Simulation summary

compound; theory; remark; result
junction between PbHfO3 and SrZrO3 grown on PbHfO3(001); a dielectric-dependent hybrid + spin-orbit coupling; this method failed a lab check: barrier for electrons; electron barrier from PbHfO3 into SrZrO3 1.222 eV
junction between In0.0625Al0.9375P and GaAs0.375P0.625 grown on GaP(001); HSE06 + spin-orbit coupling; -; "electron barrier from In0.0625Al0.9375P into GaAs0.375P0.625 0.555 eV; hole barrier from In0.0625Al0.9375P into GaAs0.375P0.625 -0.815 eV; calculated bandgap of In0.0625Al0.9375P 2.150 eV; calculated bandgap of GaAs0.375P0.625 1.890 eV"